First-principles data

RPBE//rev-vdW-DF2 run on reaction Ti(N(CH3)2)4* → Ti(N(CH3)2)3* + N(CH3)2* on Si-terminated C54-TiSi2(111) precovered with 8.8 Cl per nm², A = 1.82 nm² (remark: the surface itself rearranges; an adsorbed state may be short-lived; only a state on top of the layer, and a chemisorbed one may have been missed; the layer rearranges into a higher form than its reference, and a lower one may exist; may include a further rebuilding of the surface; only an estimate, as no saddle converged; the reactant is unbound in this method, so this means little) finished: activation energy from the adsorbed reactant = 2.20 eV
optB88-vdW//rev-vdW-DF2 run on reaction Ni(iPr-amd)2* → Ni(CH3CH(CH2)NC(CH3)NCH(CH3)CH3)(iPr-amd)* + H* on Al/Ni-terminated NiAl(110), iPr-amd: N,N'-diisopropylacetamidinate (remark: the same calculation in rev-vdW-DF2 missed its lab check) finished: activation energy from the adsorbed reactant = 1.09 eV, transition-state energy referenced to the vapour-phase reactant = -1.27 eV